DFT results

Au at the Mo(110)/TiN(001) coincidence interface (one solute atom per 0.84 nm², matched at 12:10 surface cells, rotated by 26.2°, TiN strained by -1.9% and -4.1%) was studied in r2SCAN (remark: not checked against measurements; an idealized interface, with no sites tried inside the TiN; the fracture surfaces are metastable), where its free-surface segregation energy of a solute from a substitutional site in bulk Mo to the Mo fracture surface (negative if bound) equals -2.46 eV.